Simulation summary

scalar-relativistic r2SCAN run on Cr–La pair (neutral atoms, isolated), most stable electronic state found, plus sign indicates excess positive charge on the La side finished: dipole moment (2.2 Å apart) = 3.04 D
DD-r2SCAN run on α-quartz silica (P3221, No. 154), Au at an interstitial site (Au_i), spin-polarized, total moment 1 μB at charge state 0 and 0 μB at charge state -1, not the lowest-energy structure but a metastable one at charge state 0 (remark: one charge is never the lowest (negative U)) finished: mass-weighted displacement ΔQ between the charge states (0/-1) = 3.14 amu^½ Å, largest displacement of an atom between the charge states (0/-1) = 0.23 Å
ωB97M-V without VV10//ωB97X-D3(BJ) run on gaseous SiBrI3, name: bromotriiodosilane (remark: not checked against measurements) finished: mean static electronic polarizability = 22.3 Å³
r2SCAN+rVV10 run on (10-14) surface of CoCl2, top Co atom (originally bonded to 5 Cl) carrying 1 Br (the surface has 1 Cl fewer), lateral cell area of 1.49 nm² finished: Bader charge of the Co atom = 1.18 e, outward displacement of the Co atom = 0.01 Å, length of the Co atom's shortest bond to the surface = 2.32 Å, number of the Co atom's remaining bonds to the surface = 4
PBEsol run on a 4-atom W cluster on Ag(111), lowest form found, unreacted with the surface (remark: the same calculation in r2SCAN+rVV10 missed its lab check) finished: binding energy per atom against isolated adatoms (positive if bound) = 3.19 eV, energy per atom relative to the bulk metal = 3.21 eV, binding energy per atom against free atoms (positive if bound) = 5.93 eV, energy to split into adsorbed clusters of 2 and 2 atoms = 4.24 eV
r²SCAN run on iridium (Fm-3m, No. 225), [100] tensile test at a constant confining pressure of 4 GPa, other stresses relaxed, stress and strain measured from the hydrostatically compressed state finished: distance between the Ir-Ir neighbours that the load stretches most (at 0% tensile strain) = 2.708 Å, distance between the Ir-Ir neighbours that the load stretches most (at 1% tensile strain) = 2.718 Å, distance between the Ir-Ir neighbours that the load stretches most (at 2.5% tensile strain) = 2.734 Å, distance between the Ir-Ir neighbours that the load stretches most (at 5% tensile strain) = 2.760 Å, distance between the Ir-Ir neighbours that the load stretches most (at 7.5% tensile strain) = 2.789 Å, distance between the Ir-Ir neighbours that the load stretches most (at 10% tensile strain) = 2.817 Å
PBE0-D3(BJ)//ωB97X-D3(BJ) run on the gas-phase dissociation Pd(hfac)2 → Pd(hfac) + hfac, hfac: hexafluoroacetylacetonato (remark: not checked against measurements) finished: bond dissociation energy at 0 K = 3.50 eV
LAK on r2SCAN geometries run on R3m-structured InGaZnO4 with 7.7×10²⁰ Sn atoms per cubic centimeter in place of 6.25% of its Ga atoms, crystalline, separate Ga and Zn layers, periodic dopants (q = 0), undoped r2SCAN cell, w/o SOC (remark: not checked against measurements) finished: band velocity relative to the undoped band's (corrected for the array's band folding, at the Fermi surface) = 1, spectral weight kept by the unfolded band (at the Fermi surface) = 93 %, share of the band on Sn (at the Fermi surface) = 4.9 %, share of the band on the replaced atom before doping (at the Fermi surface) = 1.0 %
PBE0-D3(BJ)//ωB97X-D3(BJ) run on the gas-phase dissociation GaH2(AsH3) → GaH2 + AsH3 (remark: not checked against measurements) finished: bond dissociation energy at 0 K = 0.42 eV
RPBE//rev-vdW-DF2 run on an adlayer of atomic F on Mo/N-terminated β-Mo2N(001), 1.08 nm² cell (remark: not checked against measurements; the surface itself rearranges) finished: mean formation energy per adsorbate (16.7 per nm², against F2(g)) = -2.85 eV
HSE06 on r2SCAN geometries run on a-InGaZnO (In:Ga:Zn = 1:2:1), O atom (bonded to 1 In, 2 Ga and 1 Zn; 2.40 Å from the defect) at an O vacancy holding two H (charge +2; as one H on metal and a hydroxyl; the missing O was bonded to 1 Ga and 3 Zn; nearest metals Zn at 1.8 Å, Zn at 1.9 Å, Zn at 2.1 Å, Ga at 2.4 Å and In at 3.4 Å) (remark: such values missed their lab check; a learned potential made the glass) finished: quadrupole coupling C_Q of ¹⁷O = -3.24 MHz
r2SCAN+rVV10 run on Ru(0001) slab, initially bare, with Br surface coverage of 5.3 atoms per square nanometre, lateral cell area of 0.76 nm² (remark: from a provisional projection) finished: mean ICOHP of the intact back bonds to Ru before the modification (surface Ru bonded to 1 Br of the added atoms) = -1.57 eV, mean ICOHP of the intact back bonds to Ru after the modification (surface Ru bonded to 1 Br of the added atoms) = -1.52 eV
r2SCAN+rVV10 run on 4H-SiC(000-1) with single-bilayer steps and hydrogen passivation everywhere but the reaction site, reaction N2(g) → N2* (addition to dangling bonds; one N atom bonds to each site) at an atom of a step's edge and the lower terrace's nearest (bare Si and bare C), 2.62 nm² slab cell (remark: this method missed its lab check on barriers; a barrierless path may exist) finished: activation barrier (from the adsorbed state) = 0.29 eV, transition-state energy (relative to the separated reactants) = -0.01 eV, reverse barrier = 0.65 eV, overall barrier (largest rise from any state to a later one) = 0.29 eV
ωB97X-D3(BJ) run on transition-state structure for vapor-phase formation of MoO2(OSiH2OSiH2Br)Br from MoO2Br2 and cyclo-(OSiH2OSiH2), singlet path; second reactant: a molecular model of a siloxane ring of two Si; surface modeled: silica finished: Mo-Br distance (breaking bond) = 2.65 Å, Mo-Br Mayer bond order (breaking bond) = 0.59, Si-O distance (breaking bond) = 2.02 Å, Si-O Mayer bond order (breaking bond) = 0.45, Mo-O distance (forming bond) = 2.02 Å, Mo-O Mayer bond order (forming bond) = 0.47
RPBE on rescaled r2SCAN geometries run on NbAs (I41md), free-standing 1.18 nm thick (001) film, 8 atomic layers, unlike faces with the top one Nb-terminated, 300 K, current along the less conductive in-plane <100> axis (remark: not checked against measurements) finished: ballistic conductance per width = 4.24 G₀/nm, ballistic conductance per cross-sectional area = 0.277 ×10¹⁵ S/m², ratio to the bulk's ballistic conductance per area = 5.17, ratio to the bulk's conductivity (at the same constant relaxation time) = 3.69, share of the ballistic conductance in the majority spin channel = 53 %
LDA run on (La, Na) co-doped SrTiO3 perovskite (1 La and 1 Na on Sr sites per 4 f.u.), lowest arrangement found, stress-free, space group Amm2, pseudocubic axes a ≤ b ≤ c, single domain at 0 K and fixed strain (remark: the same calculation in r2SCAN+rVV10 missed its lab check; a very soft mode makes the permittivity uncertain along one axis; functionals disagree over twofold along one direction; functionals disagree on how polar it is; the soft mode is very sensitive to the pseudopotentials; the cell is polar, so this may be a frozen ferroelectric's response; omits the quantum motion that keeps real SrTiO3 non-polar) finished: mean static permittivity = 385, static permittivity along a = 670, static permittivity along b = 325, static permittivity along c = 163
r2SCAN+rVV10 run on tetragonal (P42/nmc) Hf0.5Zr0.5O2 doped with Si on 6.25% of the cation sites, plus uncompensated vacancies on 3.12% of the O sites, zero pressure, one Hf15Zr15Si2O62 SQS (remark: not checked against measurements; the tetragonal cell is distorted, and is tetragonal only on average) finished: shortest edge of the pseudocubic cell = 5.049 Å, middle edge of the pseudocubic cell = 5.059 Å, longest edge of the pseudocubic cell = 5.183 Å
PBEsol ΔSCF on HSE06 geometries run on amorphous HfO2 on amorphous InGaZnO4, O atom (bonded to 2 Ga at 1.86 to 1.89 Å, 1 Hf at 2.26 Å and 1 In at 2.34 Å; 3.3 Å from the defect's centre; 2.0 Å into the amorphous InGaZnO4 from the interface) at interstitial H (charge +1; 0.4 Å into the amorphous HfO2 from the interface) in a stack (remark: atoms' shifts narrowly missed their lab check; one small model of the interface; includes a wider rearrangement of the stack) finished: core-level O 1s binding-energy shift (relative to the same atom without the defect) = 0.59 eV, initial-state part of the O 1s shift (relative to the same atom without the defect) = 0.58 eV, final-state (screening) part of the O 1s shift (relative to the same atom without the defect) = 0.01 eV
binary-encounter-Bethe (BEB) theory on Hartree-Fock orbitals with an ωB97M-V threshold run on gaseous WO2(NEtMe)2, name: bis(ethylmethylamido)dioxotungsten (remark: not checked against measurements; Hartree-Fock's electronic state may differ from DFT's) finished: electron-impact ionization rate coefficient (Maxwellian electrons, kT = 2 eV) = 4.7e-16 m³/s, electron-impact ionization rate coefficient (Maxwellian electrons, kT = 3 eV) = 3.7e-15 m³/s, electron-impact ionization rate coefficient (Maxwellian electrons, kT = 5 eV) = 2.6e-14 m³/s, electron-impact ionization rate coefficient (Maxwellian electrons, kT = 10 eV) = 1.5e-13 m³/s
PBEsol on r2SCAN+rVV10 geometries run on anatase TiO2 with 1 Sn for Ti in 8 formula units, (101) film at -2% biaxial strain, space group Cm, the ideal anatase cell's axes (remark: this method missed its lab check) finished: optical permittivity along a = 6.21, optical permittivity along b = 6.50, optical permittivity along c = 5.87
r2SCAN + Boltzmann transport with a constant relaxation time run on AgCdSb (F-43m), r2SCAN structure (remark: this method missed its lab check on Hall coefficients for a constant mean free path; without dispersion, so weakly bound layers or chains may lie too far apart; the mean Hall coefficient's sign depends on the scattering that is assumed) finished: ordinary weak-field Hall coefficient at 295 K (negative if electron-like) = -2.41 ×10⁻¹⁰ m³/C
rev-vdW-DF2 run on SiI2N(CH3)2* on the Si-terminated hexagonal MoSi2(10-11) surface finished: net Bader charge on the adsorbate = -0.47 e, work function change on adsorption (one adsorbate per 1.07 nm²) = -0.50 eV, highest harmonic wavenumber of the adsorbate = 3048 cm-1
PBE0-D3(BJ) run on gas-phase reaction BiMe2(iBu) → BiMe2 + iBu finished: Bi-C distance to the leaving ligand in the reactant = 2.273 Å, total Wiberg-Mayer bond order to the leaving ligand = 0.92, relaxed force constant of the bond that breaks = 169 N/m, Bader charge on the leaving ligand in the reactant = -0.29 e, electronic dissociation energy to unrelaxed fragments = 248 kJ/mol
r2SCAN+rVV10 run on a free-standing (100) film of 6 cation layers cut from polar orthorhombic (Pca21) Hf0.5Zr0.5O2, polar axis c, Hf and Zr in alternate planes, with 1 HCl taken up on each face per 26 Å² cell (remark: not checked against measurements) finished: change from the bulk in the spacing between cation layers 1 and 2 (counted from the polarization's positive face) = 0.6 %, change from the bulk in the spacing between cation layers 2 and 3 (counted from the polarization's positive face) = 0.4 %, change from the bulk in the spacing between cation layers 3 and 4 (counted from the polarization's positive face) = 0.3 %, change from the bulk in the spacing between cation layers 4 and 5 (counted from the polarization's positive face) = 0.5 %, change from the bulk in the spacing between cation layers 5 and 6 (counted from the polarization's positive face) = 0.6 %